| formula | space group | case | functional | remark | result |
|---|---|---|---|---|---|
| rhombohedral CdAlSbTe | #160 | Cd vacancy | HSE06 | further charges may be stable | E(2-/-) - E_VBM 0.74 eV; E_CBM - E(2-/-) 1.04 eV |
| rhombohedral Sc₆WO₁₂ | #148 | O vacancy, on the 18f position with (x, y, z) = (0.02, 0.22, 0.39) | r2SCAN with HSE06 band edges | further charges may be stable | E(+/2+) - E_VBM 3.74 eV; E_CBM - E(+/2+) 0.92 eV |